Simulation summary

Calculations on hexagonal TiO2 (#180) with optB88-vdW (remark: doubtful) yield a hole mass (harmonic mean over directions) of 1.708 m_e. When TiO2 (anatase, I41/amd) is measured, the hole mass is 0.8 m_e (298 K).
Calculations on Cd3S2Se (P3m1) (-1% uniaxial strain along [0001]) with Stillinger-Weber (force field) yield a volume of 25.6 Å³/atom.
With LDA, we obtain for cubic perovskite CsPbCl3 ((001)-plane biaxial strain: -1.6%) a computed band gap of 1.74 eV.
With BLYP, we obtain for orthorhombic VTaO4 (#36) (remark: doubtful) a hole mass (harmonic mean over directions) of 5.990 m_e.